Simulation summary

* NbRuSn (space group F-43m): r2SCAN meta-GGA r2SCAN logarithmically averaged phonon energy ħω_log 12.5 meV, r2SCAN London penetration depth λ_L in the clean limit 71 nm, clean-limit coherence length (r2SCAN) 8 nm, Fermi-surface variation of the superconducting energy gap Δ calculated with r2SCAN 11 %, twice the first moment of the Eliashberg function α²F(ω) in r2SCAN 368 meV²
* Sc2TeS (space group R3m): r2SCAN meta-GGA density 4.89 g/cm³, energy relative to competing phases 41 meV/atom, Fermi-level density of states 0.12 per eV per atom